Calculated properties

## K6Sr2Ti3Ru4TeO24 (R-3m)
r2SCAN meta-GGA results
incompressibility: 176 GPa

## Bi2Mo2O7 (Cc)
r2SCAN+U results
incompressibility: 114 GPa

## TiMnRuGa (F-43m)
r2SCAN+rVV10 results
incompressibility: 149 GPa

## Mn3F8 (P21/c)
r2SCAN+U results
incompressibility: 41 GPa

## cobalt monogermanide (P21/c)
r2SCAN meta-GGA results
incompressibility: 127 GPa

## Na3Pd2AuSe4 (Cm)
r2SCAN meta-GGA results
incompressibility: 28 GPa

## MgCo (P4/mmm)
r2SCAN meta-GGA results
incompressibility: 74 GPa

## Cr3Si4O12 (P21)
r2SCAN+U+rVV10 results
incompressibility: 140 GPa

## Ba4Ca3MgSi4 (Pm)
r2SCAN meta-GGA results
incompressibility: 33 GPa

## ErCoGe (P4/nmm)
r2SCAN meta-GGA results
incompressibility: 94 GPa

## CoGa2 (P4/mmm)
DFT-LDA results
incompressibility: 140 GPa

## CdGe2VO6 (R3)
r2SCAN+U results
incompressibility: 190 GPa